Relaxed structures from a DFT study of As on Ga's site at the perfect screw dislocation in GaAs (F-43m)

They can include metastable forms and reference structures, such as a clean host or a free molecule. Learned potentials proposed many of the starting structures, and made any amorphous part.

The defect in the dipole's cell (As289Ga287), relaxed in r2SCAN:
576
Lattice="21.2493 -19.6576 2.0034 20.655 19.6576 -2.0062 0 0 16.0337" pbc="T T T"
Ga 30.109 10.235 -0.971
As 27.775 9.477 -0.754
Ga 13.839 6.894 -0.675
As 13.842 9.348 -0.739
As 25.457 6.199 -0.577
Ga 16.157 10.18 -0.59
Ga 23.125 10.262 -0.568
Ga 25.432 13.556 -0.588
As 18.511 6.123 -0.505
Ga 20.82 6.966 -0.492
As 20.812 9.42 -0.526
As 16.155 12.634 -0.546
As 23.117 12.717 -0.5
Ga 18.463 13.476 -0.463
Ga 18.538 3.672 -0.366
As 18.437 15.929 -0.307
Ga 20.736 16.783 -0.283
Ga 40.716 0.398 0.048
Ga 29.833 0.65 -0.022
As 20.655 19.232 -0.012
Ga 5.79 0.483 0.119
Ga 14.123 -2.955 0.38
As 5.688 2.923 0.389
Ga 35.988 3.606 0.439
Ga 27.999 -2.846 0.459
As 33.674 2.728 0.589
Ga 8.003 3.698 0.621
As 11.854 -3.882 0.694
As 8.01 6.165 0.733
As 30.406 -6.95 0.833
Ga 11.814 -6.297 0.774
Ga 31.294 6.949 0.902
As 10.337 9.406 0.983
As 31.293 9.407 0.983
As 9.462 -6.968 1.122
Ga 10.33 6.944 1.062
Ga 32.711 -6.141 1.206
Ga 28.925 3.838 1.242
As 28.942 6.257 1.206
Ga 12.665 10.189 1.216
As 32.687 -3.662 1.305
As 12.725 2.785 1.328
Ga 26.617 10.28 1.297
As 15.017 6.093 1.374
Ga 24.299 7.003 1.443
As 17.325 9.379 1.43
As 24.297 9.456 1.422
As 26.618 12.74 1.369
Ga 14.979 13.46 1.442
Ga 7.041 -2.769 1.533
As 26.64 2.933 1.533
Ga 15.029 3.635 1.517
As 21.989 6.158 1.521
Ga 17.331 6.924 1.475
Ga 19.637 10.219 1.478
As 19.626 12.673 1.535
Ga 21.934 13.515 1.528
As 4.741 -3.642 1.592
Ga 35.018 -2.923 1.606
As 10.711 -0.568 1.66
As 19.709 2.851 1.675
Ga 22.008 3.704 1.654
As 21.899 15.967 1.691
Ga 26.562 0.48 1.782
Ga 12.944 0.37 1.915
As 17.501 -0.453 2.021
As 34.83 -0.49 1.993
As 24.321 -0.394 1.954
Ga 2.278 0.437 2.014
Ga 19.792 0.405 1.964
Ga 37.169 0.362 2.046
As 6.957 -0.333 2.102
As 20.002 -16.808 2.306
Ga 22.307 -15.955 2.316
As 22.199 -3.689 2.281
Ga 17.57 -2.905 2.272
Ga 24.5 -2.834 2.311
As 22.283 -13.5 2.449
As 19.924 -6.988 2.44
Ga 22.235 -6.143 2.442
As 15.27 -3.754 2.402
As 37.152 2.807 2.405
Ga 4.533 3.732 2.411
Ga 17.626 -12.746 2.496
Ga 24.594 -12.662 2.519
As 17.62 -10.287 2.545
As 24.593 -10.203 2.546
Ga 19.934 -9.445 2.493
Ga 15.281 -6.208 2.539
As 15.307 -13.588 2.594
As 26.913 -6.903 2.597
As 29.292 -3.631 2.566
Ga 10.612 -2.914 2.613
As 30.03 0.543 2.627
Ga 26.906 -9.359 2.677
As 9.175 3.014 2.722
Ga 32.514 3.587 2.721
Ga 12.968 -9.481 2.761
As 12.971 -7.031 2.775
Ga 29.245 -6.096 2.776
As 32.461 6.063 2.833
Ga 30.116 10.24 3.042
Ga 9.075 0.609 3.07
As 11.523 6.111 3.135
As 33.916 -7.016 3.212
Ga 8.291 -6.101 3.192
As 30.121 2.931 3.172
Ga 11.523 3.644 3.228
Ga 31.566 -2.77 3.335
Ga 13.84 6.923 3.334
Ga 27.786 6.996 3.273
As 13.832 9.384 3.269
As 27.788 9.453 3.27
As 8.316 -3.631 3.366
As 25.468 6.187 3.439
Ga 16.151 10.195 3.416
Ga 23.12 10.255 3.442
Ga 25.426 13.548 3.412
Ga 25.484 3.735 3.547
As 18.502 6.114 3.501
Ga 20.813 6.96 3.515
As 20.807 9.415 3.48
As 16.143 12.65 3.459
As 23.113 12.709 3.505
Ga 18.453 13.488 3.546
As 36.209 -3.746 3.595
As 16.216 2.811 3.58
Ga 18.526 3.659 3.643
Ga 38.51 -2.905 3.713
Ga 3.543 -2.834 3.656
As 27.9 -0.314 3.725
As 23.184 2.89 3.675
As 18.422 15.942 3.701
Ga 20.722 16.792 3.728
As 38.435 -0.455 3.975
As 3.384 -0.395 3.999
As 20.966 -0.423 3.99
Ga 16.261 0.372 3.962
Ga 23.245 0.442 3.955
Ga 40.73 0.4 4.017
As 20.63 19.24 4.006
As 13.934 -0.484 4.066
Ga 33.703 0.301 4.145
Ga 5.651 0.44 4.081
As 23.479 -16.771 4.295
Ga 18.814 -16.004 4.34
As 18.739 -3.729 4.289
Ga 21.038 -2.872 4.257
Ga 18.761 -6.184 4.439
As 25.722 -3.608 4.376
Ga 14.078 -2.928 4.387
Ga 28.065 -2.796 4.432
As 31.389 -0.514 4.449
As 5.709 2.908 4.398
As 18.797 -13.545 4.48
As 25.763 -13.471 4.529
Ga 21.112 -12.697 4.461
As 21.109 -10.238 4.499
Ga 23.426 -9.392 4.533
As 16.452 -7.029 4.528
As 23.424 -6.929 4.47
Ga 35.959 3.612 4.475
Ga 14.137 -12.785 4.647
Ga 16.453 -9.486 4.566
Ga 25.745 -6.083 4.557
Ga 28.076 -12.649 4.698
As 14.139 -10.328 4.714
As 28.08 -10.195 4.703
As 11.745 -3.666 4.679
As 33.65 2.753 4.667
Ga 7.997 3.836 4.68
As 30.42 -6.953 4.846
Ga 11.76 -6.151 4.775
As 7.988 6.258 4.756
Ga 30.407 -9.409 4.933
Ga 31.295 6.913 4.912
As 10.34 9.42 4.991
As 31.29 9.379 4.984
As 9.453 -6.953 5.138
Ga 10.334 6.962 5.067
Ga 32.762 -6.233 5.201
As 28.984 6.097 5.207
Ga 12.665 10.199 5.25
As 32.779 -3.811 5.283
Ga 26.606 10.283 5.296
As 12.718 2.735 5.365
Ga 28.969 3.614 5.378
As 15.01 6.075 5.376
As 17.322 9.377 5.432
As 24.293 9.447 5.428
As 26.602 12.736 5.376
Ga 7.059 -2.81 5.506
Ga 15.025 3.611 5.531
As 21.984 6.158 5.526
Ga 17.325 6.919 5.48
Ga 24.295 6.991 5.453
Ga 19.635 10.22 5.483
As 19.629 12.676 5.537
Ga 14.98 13.454 5.465
Ga 21.939 13.521 5.532
As 4.746 -3.656 5.591
Ga 35.058 -2.934 5.622
As 26.638 2.917 5.57
Ga 9.037 0.557 5.675
As 19.709 2.851 5.677
Ga 22.01 3.706 5.658
As 21.909 15.977 5.69
Ga 26.809 0.492 5.848
Ga 19.779 0.401 5.935
As 17.498 -0.462 5.963
As 35.067 -0.494 5.998
As 6.83 -0.39 6.03
As 24.484 -0.379 5.953
Ga 37.322 0.365 6.033
Ga 12.847 0.329 6.129
Ga 2.271 0.439 6.057
As 19.999 -16.809 6.306
Ga 22.303 -15.96 6.316
As 22.22 -3.678 6.292
Ga 17.561 -2.91 6.264
Ga 24.526 -2.821 6.33
As 15.262 -3.764 6.381
As 37.181 2.806 6.406
Ga 4.528 3.731 6.391
As 22.286 -13.504 6.453
Ga 17.621 -12.742 6.508
Ga 24.598 -12.66 6.526
Ga 19.936 -9.439 6.503
As 19.932 -6.981 6.452
Ga 15.277 -6.219 6.533
Ga 22.245 -6.136 6.452
As 15.306 -13.583 6.62
As 17.622 -10.283 6.558
As 24.593 -10.204 6.552
As 26.913 -6.917 6.603
As 29.272 -3.632 6.596
Ga 12.961 -9.493 6.735
Ga 26.912 -9.378 6.677
As 12.96 -7.036 6.72
As 9.169 2.87 6.654
Ga 29.236 -6.093 6.777
Ga 10.608 -3.017 6.825
Ga 32.437 3.612 6.804
As 32.464 6.085 6.863
Ga 30.11 10.223 7.041
As 10.693 -0.591 7.081
As 11.507 6.104 7.136
Ga 8.269 -6.111 7.21
Ga 31.613 -2.972 7.248
As 31.768 -0.576 7.195
Ga 11.478 3.642 7.202
Ga 27.787 6.986 7.227
As 27.783 9.44 7.246
As 33.912 -7.006 7.267
Ga 13.838 6.894 7.337
As 13.842 9.348 7.271
As 8.271 -3.654 7.405
As 30.144 2.801 7.355
As 25.47 6.174 7.44
Ga 16.156 10.18 7.424
Ga 23.123 10.262 7.446
Ga 25.429 13.559 7.423
As 18.508 6.125 7.508
Ga 20.817 6.967 7.523
As 20.809 9.422 7.487
As 16.155 12.633 7.467
As 23.114 12.719 7.513
As 36.214 -3.754 7.626
As 16.238 2.816 7.593
Ga 18.536 3.673 7.646
Ga 25.481 3.722 7.594
Ga 18.462 13.478 7.553
Ga 38.51 -2.903 7.738
Ga 3.557 -2.824 7.655
As 23.175 2.887 7.678
As 18.44 15.931 7.707
Ga 20.737 16.787 7.733
Ga 23.247 0.437 7.912
As 38.436 -0.456 8.03
As 3.482 -0.381 8.011
As 20.945 -0.418 7.97
As 27.839 -0.392 7.952
Ga 16.423 0.38 7.96
As 20.655 19.236 7.997
As 14.183 -0.506 8.051
Ga 33.84 0.289 8.057
Ga 40.719 0.401 8.05
Ga 5.785 0.483 8.133
As 23.471 -16.767 8.304
Ga 18.825 -15.994 8.347
As 18.726 -3.72 8.291
Ga 21.029 -2.867 8.255
Ga 18.754 -6.176 8.444
As 25.703 -3.657 8.393
Ga 14.121 -2.957 8.395
As 5.686 2.923 8.404
As 18.805 -13.54 8.486
As 25.764 -13.471 8.539
Ga 21.115 -12.698 8.465
As 21.109 -10.242 8.505
Ga 23.422 -9.402 8.542
As 16.442 -7.016 8.537
As 23.414 -6.947 8.48
Ga 28.016 -2.815 8.473
Ga 30.053 0.486 8.465
Ga 35.982 3.615 8.47
Ga 16.447 -9.474 8.575
Ga 25.729 -6.111 8.565
Ga 8.002 3.697 8.637
Ga 14.13 -12.754 8.663
Ga 28.071 -12.628 8.741
As 14.126 -10.289 8.724
As 28.078 -10.178 8.728
As 11.853 -3.885 8.708
As 33.688 2.738 8.658
As 8.008 6.163 8.749
Ga 11.811 -6.302 8.788
Ga 30.411 -9.405 8.947
As 30.416 -6.942 8.856
Ga 31.292 6.954 8.92
As 10.338 9.4 8.999
As 31.294 9.412 8.999
As 9.461 -6.977 9.134
Ga 10.329 6.94 9.078
Ga 32.735 -6.173 9.246
As 28.946 6.246 9.222
Ga 12.673 10.161 9.241
As 12.724 2.784 9.343
Ga 28.961 3.823 9.29
Ga 26.618 10.275 9.292
As 32.73 -3.709 9.358
As 15.016 6.092 9.388
As 17.325 9.378 9.445
As 24.297 9.454 9.43
As 26.618 12.737 9.374
Ga 7.039 -2.768 9.548
Ga 15.027 3.635 9.531
As 21.989 6.157 9.531
Ga 17.33 6.923 9.49
Ga 24.301 6.999 9.451
Ga 19.636 10.219 9.493
Ga 14.992 13.437 9.468
Ga 21.934 13.516 9.543
As 4.738 -3.639 9.606
Ga 35.048 -2.942 9.643
As 26.668 2.904 9.579
As 19.626 12.673 9.551
As 10.709 -0.569 9.674
As 19.705 2.851 9.685
Ga 22.005 3.702 9.665
As 21.899 15.969 9.707
Ga 12.943 0.369 9.929
Ga 26.608 0.434 9.875
As 17.5 -0.453 10.027
As 34.981 -0.5 10.043
As 24.339 -0.397 9.976
Ga 2.278 0.439 10.028
Ga 19.792 0.404 9.963
As 6.953 -0.333 10.117
Ga 37.27 0.373 10.076
As 20.004 -16.806 10.316
Ga 22.307 -15.953 10.329
As 22.196 -3.691 10.295
Ga 17.57 -2.903 10.283
Ga 24.497 -2.837 10.327
As 15.27 -3.752 10.416
As 37.183 2.817 10.419
Ga 4.532 3.731 10.426
As 22.284 -13.498 10.463
Ga 17.63 -12.74 10.514
Ga 24.595 -12.661 10.534
Ga 19.936 -9.443 10.508
As 19.924 -6.987 10.456
Ga 22.234 -6.144 10.457
As 15.317 -13.579 10.617
As 17.623 -10.282 10.561
As 24.595 -10.202 10.562
As 26.915 -6.901 10.617
Ga 15.281 -6.205 10.554
As 29.273 -3.619 10.619
Ga 10.611 -2.915 10.628
Ga 26.908 -9.358 10.693
As 9.173 3.012 10.739
Ga 12.968 -9.476 10.777
As 12.971 -7.027 10.79
Ga 29.247 -6.091 10.796
Ga 32.488 3.651 10.761
As 32.48 6.113 10.858
Ga 29.989 0.638 10.991
Ga 9.073 0.607 11.085
Ga 30.114 10.252 11.053
As 33.933 -7.052 11.242
Ga 8.29 -6.102 11.203
Ga 11.522 3.64 11.244
As 11.523 6.106 11.152
As 30.128 3.045 11.272
Ga 27.772 7.03 11.265
As 13.838 9.368 11.294
As 27.782 9.478 11.275
As 8.315 -3.631 11.379
Ga 31.574 -2.91 11.383
As 25.463 6.193 11.448
Ga 13.843 6.911 11.356
Ga 16.157 10.183 11.437
Ga 25.429 13.546 11.423
As 18.502 6.113 11.516
Ga 20.814 6.959 11.527
As 20.809 9.413 11.493
Ga 23.122 10.255 11.452
As 16.152 12.637 11.485
As 23.115 12.709 11.518
As 36.236 -3.77 11.622
As 16.214 2.811 11.595
Ga 25.475 3.739 11.553
Ga 18.46 13.48 11.568
Ga 38.53 -2.911 11.738
Ga 3.543 -2.833 11.672
As 23.174 2.894 11.685
Ga 18.524 3.658 11.655
As 18.431 15.934 11.727
Ga 20.73 16.789 11.75
As 27.874 -0.336 11.882
Ga 23.211 0.445 11.947
As 38.484 -0.46 12.013
As 3.381 -0.394 12.017
As 20.942 -0.425 11.993
Ga 16.262 0.373 11.973
Ga 40.765 0.401 12.047
As 20.641 19.237 12.04
As 13.935 -0.482 12.08
Ga 5.649 0.439 12.098
Ga 33.905 0.362 12.126
As 23.479 -16.77 12.309
As 18.734 -3.727 12.303
Ga 21.031 -2.873 12.267
As 31.655 -0.557 12.341
Ga 18.834 -15.995 12.357
As 25.688 -3.639 12.395
Ga 14.079 -2.926 12.402
As 5.707 2.908 12.415
As 18.806 -13.539 12.496
As 25.761 -13.473 12.545
Ga 21.117 -12.696 12.478
As 21.107 -10.239 12.515
Ga 23.421 -9.399 12.549
As 16.454 -7.02 12.544
As 23.411 -6.941 12.487
Ga 18.762 -6.18 12.453
Ga 27.99 -2.77 12.452
Ga 35.998 3.635 12.482
Ga 16.46 -9.474 12.582
Ga 25.726 -6.099 12.574
Ga 14.15 -12.756 12.663
Ga 28.075 -12.653 12.715
As 14.149 -10.306 12.732
As 28.078 -10.2 12.72
As 11.745 -3.661 12.695
As 33.69 2.789 12.66
Ga 7.996 3.834 12.697
Ga 11.761 -6.145 12.79
As 7.987 6.256 12.773
Ga 30.405 -9.422 12.95
As 30.415 -6.967 12.864
Ga 31.286 6.951 12.918
As 10.341 9.412 13.008
As 31.291 9.409 13.002
Ga 10.334 6.955 13.085
As 9.453 -6.943 13.153
Ga 32.766 -6.293 13.226
As 28.948 6.215 13.237
As 32.802 -3.874 13.313
Ga 28.92 3.771 13.305
Ga 12.667 10.184 13.273
Ga 26.604 10.292 13.311
As 12.719 2.734 13.384
As 15.013 6.071 13.399
As 24.291 9.455 13.442
As 26.602 12.743 13.393
Ga 7.061 -2.811 13.521
As 21.983 6.16 13.541
Ga 17.329 6.914 13.5
Ga 24.291 7.002 13.459
As 17.327 9.371 13.453
Ga 19.64 10.215 13.501
Ga 14.983 13.444 13.484
As 4.748 -3.658 13.605
Ga 35.077 -2.965 13.635
As 26.625 2.937 13.574
Ga 15.027 3.607 13.551
As 19.634 12.671 13.557
Ga 21.945 13.517 13.55
Ga 9.038 0.556 13.691
As 19.702 2.852 13.692
Ga 22.002 3.708 13.668
As 21.914 15.973 13.711
Ga 26.663 0.49 13.808
Ga 19.769 0.403 13.947
As 17.491 -0.461 13.979
As 35.129 -0.516 14.006
As 6.831 -0.39 14.046
As 24.383 -0.38 13.972
Ga 12.85 0.329 14.146
Ga 2.279 0.437 14.083
Ga 37.375 0.369 14.067
As 20.013 -16.808 14.324
Ga 22.313 -15.959 14.335
As 22.2 -3.683 14.309
Ga 17.56 -2.908 14.28
Ga 24.499 -2.823 14.337
As 15.262 -3.76 14.398
As 37.199 2.808 14.417
Ga 4.53 3.73 14.411
As 22.289 -13.504 14.471
Ga 17.635 -12.732 14.524
Ga 24.599 -12.663 14.545
Ga 19.939 -9.438 14.52
As 19.927 -6.982 14.469
Ga 15.279 -6.213 14.55
Ga 22.238 -6.139 14.468
As 15.321 -13.565 14.632
As 17.626 -10.276 14.575
As 24.59 -10.208 14.57
As 26.9 -6.929 14.618
As 29.223 -3.658 14.592
Ga 26.908 -9.386 14.695
As 12.962 -7.024 14.738
As 9.169 2.87 14.671
Ga 12.964 -9.477 14.75
Ga 29.223 -6.116 14.794
Ga 10.61 -3.015 14.843
Ga 32.463 3.649 14.771
As 31.646 -0.586 14.929
As 32.462 6.111 14.862
As 10.696 -0.59 15.1
Ga 8.27 -6.107 15.227
Ga 31.554 -3.021 15.2
Ga 11.479 3.641 15.22
As 11.508 6.104 15.155
As 33.914 -7.022 15.295
As 30.105 2.965 15.271
Ga 27.764 7.035 15.26
As 8.273 -3.65 15.422
As 36.214 -3.762 15.65
As 16.24 2.816 15.615
Ga 25.459 3.75 15.575
Ga 3.562 -2.828 15.674
As 23.163 2.895 15.693
Ga 38.51 -2.909 15.756
As 27.695 -0.431 15.883
Ga 33.801 0.307 15.934
Ga 23.199 0.445 15.934
As 3.488 -0.384 16.034
As 20.914 -0.419 15.995
Ga 16.427 0.381 15.983
As 14.186 -0.504 16.071
As 38.43 -0.463 16.075
As 23.474 -16.768 16.326
As 18.721 -3.721 16.311
Ga 21.022 -2.868 16.275
Ga 18.842 -15.991 16.364
As 25.682 -3.661 16.401
As 18.809 -13.539 16.503
Ga 21.119 -12.698 16.484
As 21.108 -10.243 16.523
As 23.408 -6.949 16.497
Ga 18.753 -6.176 16.463
As 25.764 -13.472 16.558
Ga 16.45 -9.471 16.592
Ga 23.421 -9.404 16.559
As 16.442 -7.014 16.555
Ga 25.722 -6.117 16.582
Ga 14.136 -12.744 16.671
As 14.127 -10.282 16.739
As 28.077 -10.181 16.746
Ga 28.071 -12.631 16.76
Ga 30.411 -9.412 16.962
